First-principles data

When the reaction [C2H3O2]* + Hf(OiPr)4 → OiPr* + [C2H3O2]Hf(OiPr)3 (Hf(OiPr)4 = tetraisopropoxohafnium) at a full inhibitor layer of acetic acid (bound by AcOH + OH* → C2H3O2* + H2O; 3.4 per nm²), less one molecule per cell, on amorphous SiO2 with 4.1×10¹⁴ OH/cm² (1.45 nm² cell, gas at 10 Pa) is calculated with transition-state theory on rev-vdW-DF2//r2SCAN+rVV10 (remark: not checked against measurements; an unconfirmed saddle; one patch of a glass that a learned potential made; the slab has a lower form; with estimated vibrations), the base-10 logarithm of the unimolecular rate constant from the adsorbed state in s⁻¹ at 250 °C is 4.1.
We ran transition-state theory on rev-vdW-DF2//r2SCAN+rVV10 on the reaction BuSH → C4H9* + S* + H* (in which further bonds part too; BuSH = butanethiol) on clean (110) facet of W (1.13 nm² cell, gas at 10 Pa) (remark: this method missed its lab check on sticking probabilities; a lower path may exist; with estimated vibrations) and found that its base-10 logarithm of the unimolecular rate constant from the adsorbed state in s⁻¹ at 250 °C is 4.9.
When the reaction O-H* + Ru(tmm)(CO)3 → O-Ru(CO)3(tmm·H)* (Ru(tmm)(CO)3 = tricarbonyl(trimethylenemethane)ruthenium) at a full inhibitor layer of ethanol (bound by EtOH + OH* → C2H5O* + H2O; 5.4 per nm²), less one molecule per cell, on amorphous Al2O3 with 7.2×10¹⁴ OH/cm² (1.11 nm² cell, gas at 10 Pa) is calculated with transition-state theory on ωB97M-V//r2SCAN+rVV10 (remark: not checked against measurements; one patch of a glass that a learned potential made; the slab has a lower form; with estimated vibrations), the base-10 logarithm of the unimolecular rate constant from the adsorbed state in s⁻¹ at 250 °C is -18.0.
When the reaction Hf(NMe2)4 → HfC8H24N4(H)* (in which the surface's O-H bond parts, with what it took from the surface in brackets; Hf(NMe2)4 = tetrakis(dimethylamido)hafnium) at a full inhibitor layer of chlorotrimethylsilane (bound by SiMe3Cl + H* → SiC3H9* + HCl; 2.5 per nm²), less one molecule per cell, on amorphous HfO2 with 6.7 OH per nm² (1.19 nm² cell, gas at 10 Pa) is calculated with transition-state theory on ωB97M-V//r2SCAN+rVV10 (remark: not checked against measurements; one patch of a glass that a learned potential made; with estimated vibrations), the base-10 logarithm of the unimolecular rate constant from the adsorbed state in s⁻¹ at 250 °C is 7.2.
When the reaction BuSH → SBu* + H* (by S-H scission; BuSH = butanethiol) on model of the native oxide film on cobalt, wurtzite CoO(0001) with bridging OH at a surface density of 5.7 nm⁻² (1.40 nm² cell, gas at 10 Pa) is calculated with transition-state theory on HSE06-D3(BJ)//r2SCAN+rVV10 (remark: r2SCAN+rVV10 missed its lab check on sticking probabilities; a lower path may exist; an unconfirmed saddle; includes a rearrangement of the surface; with estimated vibrations), the base-10 logarithm of the unimolecular rate constant from the adsorbed state in s⁻¹ at 250 °C is 10.4.
When the reaction O-[C5H13O2Si]* + MoCl5 → O-MoCl4* + [C5H13O2Si]Cl at a full inhibitor layer of trimethoxy(propyl)silane (bound by Si(nPr)(OMe)3 + H* → SiC5H13O2* + CH4O; 2.0 per nm²) on amorphous TiO2 with 4.1×10¹⁴ OH/cm² (1.46 nm² cell, gas at 10 Pa) is calculated with transition-state theory on HSE06-D3(BJ)//r2SCAN+rVV10 (remark: not checked against measurements; an unconfirmed saddle; one patch of a glass that a learned potential made; with estimated vibrations), the base-10 logarithm of the unimolecular rate constant from the adsorbed state in s⁻¹ at 400 °C is -1.0.
When the reaction Hf(NEtMe)4 → Hf(NEtMe)3* + NEtMe* (Hf(NEtMe)4 = tetrakis(ethylmethylamido)hafnium) at a full inhibitor layer of acetylacetone (enol) (bound by Hacac → C5H7O2* + ½ H2; 2.7 per nm²), less one molecule per cell, on clean (111) facet of Cu (1.48 nm² cell, gas at 10 Pa) is calculated with transition-state theory on optB88-vdW//r2SCAN+rVV10 (remark: not checked against measurements; an unconfirmed saddle; the inhibitors move aside, over an unknown barrier; with estimated vibrations), the base-10 logarithm of the unimolecular rate constant from the adsorbed state in s⁻¹ at 250 °C is -2.6.
We ran transition-state theory on rev-vdW-DF2//r2SCAN+rVV10 on the reaction Si2H6 → SiH2(SiH3)* + H* (opening one of the surface's Si-Si bonds) on H-terminated Si(100)-(2×1), one H per surface dimer atom (1.18 nm² cell, gas at 10 Pa) (remark: this method missed its lab check on sticking probabilities; with estimated vibrations) and found that its base-10 logarithm of the unimolecular rate constant from the adsorbed state in s⁻¹ at 250 °C is -7.6.
When the reaction [CHO2]* + Ru(EtCp)2 → EtCp* + [CHO2]Ru(EtCp) (Ru(EtCp)2 = bis(ethylcyclopentadienyl)ruthenium) at a full inhibitor layer of HCOOH (bound by HCOOH + NH2* → CHO2* + NH3; 4.3 per nm²) on NH2/NH-terminated amorphous Si3N4 (4.3 NH2/nm², 4.3 NH/nm²) (1.16 nm² cell, gas at 10 Pa) is calculated with transition-state theory on optB88-vdW//r2SCAN+rVV10 (remark: not checked against measurements; a higher saddle may lie on the way; from a constrained structure, not a true saddle; its edge-sharing tetrahedra may be unusually reactive; one patch of a glass that a learned potential made; the slab has a lower form; with estimated vibrations), the base-10 logarithm of the unimolecular rate constant from the adsorbed state in s⁻¹ at 250 °C is -26.6.
When the reaction Hf(NMe2)4 → Hf(NMe2)3* + NMe2* (Hf(NMe2)4 = tetrakis(dimethylamido)hafnium) at a full inhibitor layer of 2,2,6,6-tetramethyl-3,5-heptanedione (enol) (bound by Hthd → C11H19O2* + ½ H2; 1.9 per nm²) on bare Ru(0001) (1.57 nm² cell, gas at 10 Pa) is calculated with transition-state theory on optB88-vdW//r2SCAN+rVV10 (remark: not checked against measurements; from a constrained structure, not a true saddle; with estimated vibrations), the base-10 logarithm of the unimolecular rate constant from the adsorbed state in s⁻¹ at 250 °C is -39.5.
We ran transition-state theory on HSE06-D3(BJ)//r2SCAN+rVV10 on the reaction HfCp2Me2 → Hf(C5H5)2Me* + Me* (HfCp2Me2 = bis(cyclopentadienyl)dimethylhafnium) on amorphous WO3 with 4.1 OH/nm² (model of the native oxide on W) (1.46 nm² cell, gas at 10 Pa) (remark: r2SCAN+rVV10 missed its lab check on sticking probabilities; one patch of a glass that a learned potential made; with estimated vibrations) and found that its base-10 logarithm of the unimolecular rate constant from the adsorbed state in s⁻¹ at 250 °C is 8.3.
We ran transition-state theory on rev-vdW-DF2//r2SCAN+rVV10 on the reaction [C5H7O2]* + MoO2Cl2 → Cl* + [C5H7O2]MoO2Cl* at a full inhibitor layer of acetylacetone (enol) (bound by Hacac + OH* → C5H7O2* + H2O; 3.0 per nm²) on m-ZrO2(-111) hydroxylated with 4.5 bridging OH nm⁻² (1.33 nm² cell, gas at 10 Pa) (remark: not checked against measurements; an unconfirmed saddle; with estimated vibrations) and found that its base-10 logarithm of the unimolecular rate constant from the adsorbed state in s⁻¹ at 400 °C is 6.0.
When the reaction [C4H7O]* + Mo(NtBu)2(NMe2)2 → NMe2* + [C4H7O]Mo(NtBu)2(NMe2)* (Mo(NtBu)2(NMe2)2 = bis(tert-butylimido)bis(dimethylamido)molybdenum) at a full inhibitor layer of butanal (bound by butanal → C4H7O* + ½ H2; 5.9 per nm²) on bare Mo(110) (1.54 nm² cell, gas at 10 Pa) is calculated with transition-state theory on optB88-vdW//r2SCAN+rVV10 (remark: not checked against measurements; a structure isn't fully relaxed; from a constrained structure, not a true saddle; with estimated vibrations), the base-10 logarithm of the unimolecular rate constant from the adsorbed state in s⁻¹ at 250 °C is -46.2.
We ran transition-state theory on HSE06-D3(BJ)//r2SCAN+rVV10 on the reaction Hf(NMe2)4 → Hf(NMe2)3* + NMe2* (Hf(NMe2)4 = tetrakis(dimethylamido)hafnium) at a full inhibitor layer of acetic acid (bound by AcOH + OH* → C2H3O2* + H2O; 4.1 per nm²) on amorphous MoO3 with 4.1 OH/nm² (model of the native oxide on Mo) (1.46 nm² cell, gas at 10 Pa) (remark: not checked against measurements; a lower path may exist; from a constrained structure, not a true saddle; includes a rearrangement of the surface; one patch of a glass that a learned potential made; other bonds change too; the reference layer relaxed to a lower form; with estimated vibrations) and found that its base-10 logarithm of the unimolecular rate constant from the adsorbed state in s⁻¹ at 250 °C is 0.7.
We ran transition-state theory on rev-vdW-DF2//r2SCAN+rVV10 on the reaction O-H* + MoOF4 → O-MoF4(OH)* on TiN(111) with θ(O) = 1 at the next N sites and θ(H) = 1/3 on top of the O (0.93 nm² cell, gas at 10 Pa) (remark: this method missed its lab check on sticking probabilities; crowded by its periodic images; the adsorbed molecule is an ion) and found that its base-10 logarithm of the unimolecular rate constant from the adsorbed state in s⁻¹ at 250 °C is 9.4.